Calculations on a neutral strontium interstitial in cubic NaSr$_{4}$B$_{3}$N$_{6}$ in Im$\bar{3}$m (28-atom simulation cell) with optB88-vdW yield a calculated largest energy gap near the Fermi level of 1.187 eV and a calculated E$_{LUMO}$ − E$_{HOMO}$ of 0.386 eV.
With TM, we obtain for cubic Sr$_{2}$RuH$_{6}$ in Fm$\bar{3}$m (remark: doubtful: it includes the strain energy of another functional's geometry) an E$_{form}$ of -0.6 eV atom⁻¹.
Calculations on a 2D form of monoclinic In$_{3}$GaSe$_{4}$ in Pm (2-layer) with r²SCAN+D3(BJ) yield an electron band mass of 0.17 m_e.
With HSE06, we obtain for a neutral carbon-on-selenium antisite defect in rhombohedral Y$_{8}$CTe$_{4}$Se$_{3}$ in R$\bar{3}$m (32-atom supercell, referenced to the pure elements) (remark: doubtful: it includes the strain energy of another functional's geometry) a defect formation energy of 2.8 eV.
Calculations on silver on the copper site (10-fold site) in monoclinic Ir$_{2}$Cu$_{3}$Al$_{5}$ in C2/m (1 in every 12 substituted) with mBEEF (remark: doubtful: it includes the strain energy of another functional's geometry) yield a substitution energy E$_{sub}$ of 0.5 eV.
Calculations on a sheet of MoTlOCl4 in C2 (1 layer) with r²SCAN+rVV10 yield a CBM depth below vacuum of 5.6 eV.
Calculations on In substituting for Ag in CaAg2Zn2 in I4/mmm (1 in 10) with r²SCAN yield a substitution energy E$_{sub}$ of -0.3 eV.
Calculations on pyrite-type MgSe$_{2}$ in Pa$\bar{3}$ with r²SCAN yield an a of 6.464 Å.
With DD-r²SCANH, we obtain for orthorhombic Sr$_{2}$In$_{3}$GaS$_{8}$ in P222 a calculated electronic band gap of 4.1 eV.
Calculations on the (100) surface of Rh3Cu in I4/mmm (5.6 Å film) with HSE06 (remark: doubtful) yield a density of states within about 0.2 eV of the Fermi energy of 0.809 states/eV per atom.
With MS0, we obtain for monoclinic Mg$_{2}$Au$_{2}$Ag$_{3}$ in C2/m (remark: doubtful: it includes the strain energy of another functional's geometry) an E$_{form}$ of -0.4 eV atom⁻¹.
Calculations on hexagonal La$_{3}$TiAlS$_{7}$ in P6$_{3}$ with HSE06 yield a largest single-site spin moment (m$_{max}$) of 1.414 μB.